Calculated properties

## amorphous InGaZnO4 (a-InGaZnO4), Ga atom (with a share of the trapped electrons; neighbours O at 1.86, 1.87 and 1.99 Å; nearest metal Zn at 2.34 Å; 3.66 Å from the defect) at interstitial H (charge -1; as a hydroxyl; nearest metals Zn at 2.4 Å, Zn at 2.5 Å, Zn at 2.6 Å, In at 2.6 Å and Ga at 2.8 Å)
DFT-r2SCAN results
remark: a learned potential made the glass; it may ionize in a larger cell; metals trap two of the electrons, and in HSE06 such forms are almost never as stable as charge +1
defect-induced increase in the s-electron population of the atom's sphere: 0.12